Calculated properties

## clean Co(0001), band of the Mo-Cl stretch of Cl bonded to Mo (one mode per cell) at the reacting site after the step MoO2Cl2 → MoO2Cl* + Cl*, 0.8 nm² cell
PBEsol results
remark: not checked against measurements; the product may have lower forms
integrated IR absorption intensity per cell, polarised along the surface normal: 30 km/mol

## cubic GaAl3P4 (P-43m, no. 215), point defect W_Ga, an ordered alloy
r²SCAN results
shortest W–P bond length, q = +2: 2.36 Å
distance of the W atom from the lattice site, charge +2: 0.01 Å
shortest W–P bond length, q = +1: 2.39 Å
distance of the W atom from the lattice site, charge +1: 0.01 Å
shortest W–P bond length, q = -1: 2.37 Å
distance of the W atom from the lattice site, charge -1: 0.00 Å